## Mn3Al (space group Fm-3m)
WC results
remark: not the ground state; doubtful: the run may have ended in a false, metastable or unconverged electronic or spin state
DOS within ~0.2 eV of EF: 1.403 states/eV per atom
⟨vF⟩: 1.561 10⁵ m/s
spin polarisation near the Fermi level: 24.99 %
largest local magnetic moment (spin contribution): 0.879 μ_B

## TaMoS₄ (space group Cm, no. 8), two-dimensional crystal, 2 layers
optB88-vdW results
DOS within ~0.2 eV of EF: 0.436 states/eV per atom

## Ti2NbN3 (space group Immm), (001) surface, 13.6 Å film
PBE results
DOS within ~0.2 eV of EF: 0.418 states/eV per atom

## PdAu (space group R-3m)
revPBE results
DOS within ~0.2 eV of EF: 0.588 states/eV per atom
⟨vF⟩: 5.455 10⁵ m/s

## PdTeSe (space group P3m1, no. 156), (112̄0) slab, 9.8 Å film
rev-vdW-DF2 results
DOS within ~0.2 eV of EF: 0.347 states/eV per atom

## CoNiSi₄ (space group P4/mmm, no. 123)
PW91 results
DOS within ~0.2 eV of EF: 0.202 states/eV per atom

## iron (Fe), (001)-cut slab, about 13 Å thick, with Mo for the outermost Fe
WC results
DOS within ~0.2 eV of EF: 0.962 states/eV per atom
spin polarisation near the Fermi level: 17.66 %
largest local magnetic moment (spin contribution): 2.450 μ_B

## TiSiGe (space group Fdd2, no. 43), (100) slab, 4.9 Å film
PBEsol results
DOS within ~0.2 eV of EF: 0.503 states/eV per atom

## NiSi2 (space group Fm-3m), (111) surface, 9.4 Å film
LDA (VWN) results
DOS within ~0.2 eV of EF: 0.356 states/eV per atom

## AuSn₂ (space group Pbca, no. 61), (100) slab, 3.5 Å film
PBE results
DOS within ~0.2 eV of EF: 0.453 states/eV per atom

## AlB2-type zirconium diboride, (112̄0) slab, 6.3 Å film
r²SCAN results
DOS within ~0.2 eV of EF: 0.357 states/eV per atom

## Ni₃Sn₄ (space group C2/m, no. 12), (001) slab, 15.3 Å film
PW91 results
DOS within ~0.2 eV of EF: 0.556 states/eV per atom

## NaCl-type indium(III) phosphide, (110) slab, 3.9 Å film
rev-vdW-DF2 results
DOS within ~0.2 eV of EF: 0.312 states/eV per atom

## LuHf2Zr (space group P-6m2), (11-20) surface, 6.4 Å film
PBE results
DOS within ~0.2 eV of EF: 1.168 states/eV per atom

## Bi2Te3-type diindium tritelluride (space group R3̄m, no. 166), two-dimensional crystal, 3 layers
PBE+D3(BJ) results
DOS within ~0.2 eV of EF: 0.321 states/eV per atom

## tantalum mononitride (TaN) (space group P6̄2m, no. 189), (101̄0) slab, 11.9 Å film
r2SCAN+SOC results
DOS within ~0.2 eV of EF: 0.331 states/eV per atom

## TiMo (space group C2/m, no. 12), (110) slab, 3.9 Å film
PBE results
DOS within ~0.2 eV of EF: 0.874 states/eV per atom

## WZrSi₂ (space group Pmc2₁, no. 26)
PBE results
DOS within ~0.2 eV of EF: 0.682 states/eV per atom

## PdCu5 (space group C2/m), (100) surface, 12.7 Å film
PBE results
DOS within ~0.2 eV of EF: 0.365 states/eV per atom

## copper chromium diselenide (CuCrSe₂) (space group R3m, no. 160), (112̄0) slab, 5.5 Å film
r²SCAN results
DOS within ~0.2 eV of EF: 0.362 states/eV per atom
spin polarisation near the Fermi level: 99.99 %
largest local magnetic moment (spin contribution): 3.415 μ_B

## 1T-tantalum(IV) sulfide
rev-vdW-DF2 results
DOS within ~0.2 eV of EF: 0.473 states/eV per atom
⟨vF⟩: 5.510 10⁵ m/s

## hcp Tc (space group P63/mmc), (0001) surface, 17.6 Å film
revPBE results
DOS within ~0.2 eV of EF: 0.841 states/eV per atom

## BaMg2 (space group P63/mmc), (10-10) surface, 11.4 Å film
r²SCAN results
DOS within ~0.2 eV of EF: 0.908 states/eV per atom

## Sr₂FeO₃Cl (space group P4/nmm, no. 129), (100) slab, 9.7 Å film
r²SCAN results
remark: not the ground state
DOS within ~0.2 eV of EF: 0.119 states/eV per atom
spin polarisation near the Fermi level: -58.77 %